{"formula": "Co0.5Mn0.5Pt3", "sg": "Pm-3m, #221", "case": "random solid solution", "xc": "DFT-r2SCAN", "alloy mixing energy E_mix [meV per atom]": 7.8, "alloy interaction parameter [eV per shared site]": 0.125, "spin magnetisation per atom [μ_B/atom]": 0.98, "density [g/cm3]": 18.09, "(V − V_Vegard)/V_Vegard [%]": 0.1}
{"formula": "ZnO0.031S0.969", "sg": "F-43m, #216", "case": "random solid solution", "xc": "DFT-r2SCAN", "alloy mixing energy E_mix [meV per atom]": 9.5, "alloy interaction parameter [eV per shared site]": 0.638, "density [g/cm3]": 4.18, "(V − V_Vegard)/V_Vegard [%]": -0.1}
{"formula": "CaRh0.75V0.25O3", "sg": "Pnma, #62", "case": "random solid solution", "xc": "r2SCAN+U", "alloy mixing energy E_mix [meV per atom]": -21.9, "alloy interaction parameter [eV per shared site]": -0.583, "spin magnetisation per atom [μ_B/atom]": 0.10, "density [g/cm3]": 5.31, "(V − V_Vegard)/V_Vegard [%]": -0.1}
{"formula": "Ba4Nb1.25Ta0.75O9", "sg": "P63/m, #176", "case": "random solid solution", "xc": "DFT-r2SCAN", "alloy mixing energy E_mix [meV per atom]": -0.2, "alloy interaction parameter [eV per shared site]": -0.007, "density [g/cm3]": 5.91, "(V − V_Vegard)/V_Vegard [%]": -0.1}
{"formula": "WNiB", "sg": "I4/mcm, #140", "case": "random solid solution", "xc": "DFT-r2SCAN", "alloy mixing energy E_mix [meV per atom]": 147.6, "alloy interaction parameter [eV per shared site]": 0.886, "density [g/cm3]": 13.19, "(V − V_Vegard)/V_Vegard [%]": 3.4}
{"formula": "Cu2CdSnTeS3", "sg": "I-42m, #121", "case": "random solid solution", "xc": "r2SCAN+rVV10", "alloy mixing energy E_mix [meV per atom]": 26.3, "alloy interaction parameter [eV per shared site]": 0.280, "density [g/cm3]": 5.28, "(V − V_Vegard)/V_Vegard [%]": -0.2}
{"formula": "CdS0.371Te0.629", "sg": "F-43m, #216", "case": "random solid solution", "xc": "r2SCAN+rVV10", "alloy mixing energy E_mix [meV per atom]": 23.7, "alloy interaction parameter [eV per shared site]": 0.203, "density [g/cm3]": 5.54, "(V − V_Vegard)/V_Vegard [%]": -0.6}
{"formula": "Cd0.371Zn0.629Te", "sg": "F-43m", "case": "random alloy", "xc": "r2SCAN+rVV10", "alloy mixing energy E_mix [meV per atom]": 9.1, "alloy interaction parameter [eV per shared site]": 0.078, "density [g/cm3]": 5.75, "(V − V_Vegard)/V_Vegard [%]": -0.3}
{"formula": "HgSe0.119Te0.881", "sg": "P3221", "case": "random alloy", "xc": "r2SCAN+rVV10", "alloy mixing energy E_mix [meV per atom]": 3.9, "alloy interaction parameter [eV per shared site]": 0.075, "density [g/cm3]": 8.83, "(V − V_Vegard)/V_Vegard [%]": 0.3}
{"formula": "CuGa0.25In0.75Se2", "sg": "I-42d, #122", "case": "random solid solution", "xc": "DFT-r2SCAN", "alloy mixing energy E_mix [meV per atom]": 3.7, "alloy interaction parameter [eV per shared site]": 0.080, "density [g/cm3]": 5.66, "(V − V_Vegard)/V_Vegard [%]": 0.0}
{"formula": "MoTe1.767S0.233", "sg": "P63/mmc, #194", "case": "random solid solution", "xc": "r2SCAN+rVV10", "alloy mixing energy E_mix [meV per atom]": 12.3, "alloy interaction parameter [eV per shared site]": 0.179, "density [g/cm3]": 7.29, "(V − V_Vegard)/V_Vegard [%]": 1.2}
{"formula": "Ti0.75Hf0.25CuSn", "sg": "P63mc", "case": "random alloy", "xc": "DFT-r2SCAN", "alloy mixing energy E_mix [meV per atom]": 3.0, "alloy interaction parameter [eV per shared site]": 0.048, "spin magnetisation per atom [μ_B/atom]": 0.00, "density [g/cm3]": 8.42, "(V − V_Vegard)/V_Vegard [%]": 0.6}
{"formula": "Ta1.25Cr3.75Si3", "sg": "I4/mcm, #140", "case": "random solid solution", "xc": "DFT-r2SCAN", "alloy mixing energy E_mix [meV per atom]": 49.1, "alloy interaction parameter [eV per shared site]": 0.419, "density [g/cm3]": 7.84, "(V − V_Vegard)/V_Vegard [%]": 2.6}
{"formula": "CuGa0.25Al0.75Se2", "sg": "I-42d, #122", "case": "random solid solution", "xc": "DFT-r2SCAN", "alloy mixing energy E_mix [meV per atom]": 0.5, "alloy interaction parameter [eV per shared site]": 0.012, "density [g/cm3]": 4.97, "(V − V_Vegard)/V_Vegard [%]": 0.0}
{"formula": "Y0.5Gd0.5AlO3", "sg": "Pnma, #62", "case": "random solid solution", "xc": "DFT-r2SCAN", "alloy mixing energy E_mix [meV per atom]": 1.7, "alloy interaction parameter [eV per shared site]": 0.035, "spin magnetisation per atom [μ_B/atom]": 0.00, "density [g/cm3]": 6.40, "(V − V_Vegard)/V_Vegard [%]": 0.0}
{"formula": "AgCuCdSiS4", "sg": "Pmn21, #31", "case": "random solid solution", "xc": "DFT-r2SCAN", "alloy mixing energy E_mix [meV per atom]": 9.9, "alloy interaction parameter [eV per shared site]": 0.158, "density [g/cm3]": 4.43, "(V − V_Vegard)/V_Vegard [%]": -0.2}
{"formula": "AgAl0.875Ga0.125Se2", "sg": "I-42d", "case": "random alloy", "xc": "DFT-r2SCAN", "alloy mixing energy E_mix [meV per atom]": 0.3, "alloy interaction parameter [eV per shared site]": 0.013, "density [g/cm3]": 5.02, "(V − V_Vegard)/V_Vegard [%]": 0.0}
{"formula": "W0.257Mo0.743Se2", "sg": "R3m, #160", "case": "random solid solution", "xc": "r2SCAN+rVV10", "alloy mixing energy E_mix [meV per atom]": -1.0, "alloy interaction parameter [eV per shared site]": -0.016, "density [g/cm3]": 7.41, "(V − V_Vegard)/V_Vegard [%]": 0.0}
{"formula": "LaAuSn0.5Ge0.5", "sg": "P63mc, #186", "case": "random solid solution", "xc": "DFT-r2SCAN", "alloy mixing energy E_mix [meV per atom]": 11.7, "alloy interaction parameter [eV per shared site]": 0.140, "density [g/cm3]": 9.47, "(V − V_Vegard)/V_Vegard [%]": 0.3}
{"formula": "Ca0.25Y1.75Ru2O7", "sg": "Fd-3m, #227", "case": "random solid solution", "xc": "DFT-r2SCAN", "alloy mixing energy E_mix [meV per atom]": -8.9, "alloy interaction parameter [eV per shared site]": -0.449, "spin magnetisation per atom [μ_B/atom]": 0.00, "density [g/cm3]": 6.09, "(V − V_Vegard)/V_Vegard [%]": 0.0}
{"formula": "Zr0.371Hf0.629S2", "sg": "P-3m1, #164", "case": "random solid solution", "xc": "r2SCAN+rVV10", "alloy mixing energy E_mix [meV per atom]": 0.5, "alloy interaction parameter [eV per shared site]": 0.007, "density [g/cm3]": 5.16, "(V − V_Vegard)/V_Vegard [%]": 0.0}
{"formula": "In0.75Fe0.25PO4", "sg": "Cmcm, #63", "case": "random solid solution", "xc": "r2SCAN+U", "alloy mixing energy E_mix [meV per atom]": 4.6, "alloy interaction parameter [eV per shared site]": 0.147, "spin magnetisation per atom [μ_B/atom]": 0.00, "density [g/cm3]": 4.56, "(V − V_Vegard)/V_Vegard [%]": 0.1}
{"formula": "Ir0.267Co0.733Al", "sg": "Pm-3m, #221", "case": "random solid solution", "xc": "DFT-r2SCAN", "alloy mixing energy E_mix [meV per atom]": 2.2, "alloy interaction parameter [eV per shared site]": 0.022, "spin magnetisation per atom [μ_B/atom]": 0.00, "density [g/cm3]": 8.38, "(V − V_Vegard)/V_Vegard [%]": 1.2}
{"formula": "Sr4Ir0.25Pd0.75O6", "sg": "R-3c, #167", "case": "random solid solution", "xc": "DFT-r2SCAN", "alloy mixing energy E_mix [meV per atom]": 0.2, "alloy interaction parameter [eV per shared site]": 0.010, "spin magnetisation per atom [μ_B/atom]": 0.02, "density [g/cm3]": 5.87, "(V − V_Vegard)/V_Vegard [%]": 0.0}
{"formula": "Cu2Hg0.75Mn0.25SnS4", "sg": "I-42m", "case": "random alloy", "xc": "DFT-r2SCAN", "alloy mixing energy E_mix [meV per atom]": 1.2, "alloy interaction parameter [eV per shared site]": 0.049, "spin magnetisation per atom [μ_B/atom]": 0.00, "density [g/cm3]": 5.30, "(V − V_Vegard)/V_Vegard [%]": 0.0}
{"formula": "GaAs0.891P0.109", "sg": "F-43m, #216", "case": "random solid solution", "xc": "DFT-r2SCAN", "alloy mixing energy E_mix [meV per atom]": 2.3, "alloy interaction parameter [eV per shared site]": 0.048, "density [g/cm3]": 5.17, "(V − V_Vegard)/V_Vegard [%]": 0.0}
{"formula": "MgMo0.9W0.1O4", "sg": "P2/c, #13", "case": "random solid solution", "xc": "DFT-r2SCAN", "alloy mixing energy E_mix [meV per atom]": -0.1, "alloy interaction parameter [eV per shared site]": -0.004, "density [g/cm3]": 4.91, "(V − V_Vegard)/V_Vegard [%]": 0.0}
{"formula": "Ga0.033B0.967P", "sg": "P63mc, #186", "case": "random solid solution", "xc": "DFT-r2SCAN", "alloy mixing energy E_mix [meV per atom]": 30.8, "alloy interaction parameter [eV per shared site]": 1.911, "density [g/cm3]": 3.05, "(V − V_Vegard)/V_Vegard [%]": 0.0}
{"formula": "Ag1.917Cu1.083PSe4", "sg": "Pmn21, #31", "case": "random solid solution", "xc": "DFT-r2SCAN", "alloy mixing energy E_mix [meV per atom]": 11.2, "alloy interaction parameter [eV per shared site]": 0.130, "density [g/cm3]": 5.64, "(V − V_Vegard)/V_Vegard [%]": 0.2}
{"formula": "La3Ir0.875Nb0.125O7", "sg": "Cmcm, #63", "case": "random solid solution", "xc": "DFT-r2SCAN", "alloy mixing energy E_mix [meV per atom]": -2.9, "alloy interaction parameter [eV per shared site]": -0.297, "density [g/cm3]": 7.31, "(V − V_Vegard)/V_Vegard [%]": 0.5}
{"formula": "CaIr0.5Pt0.5O3", "sg": "Cmcm", "case": "random alloy", "xc": "DFT-r2SCAN", "alloy mixing energy E_mix [meV per atom]": -2.4, "alloy interaction parameter [eV per shared site]": -0.048, "spin magnetisation per atom [μ_B/atom]": 0.00, "density [g/cm3]": 8.23, "(V − V_Vegard)/V_Vegard [%]": 0.0}
{"formula": "Pt2Si0.75Sn2.25", "sg": "P63/mmc, #194", "case": "random solid solution", "xc": "DFT-r2SCAN", "alloy mixing energy E_mix [meV per atom]": 44.8, "alloy interaction parameter [eV per shared site]": 0.398, "density [g/cm3]": 11.12, "(V − V_Vegard)/V_Vegard [%]": 1.0}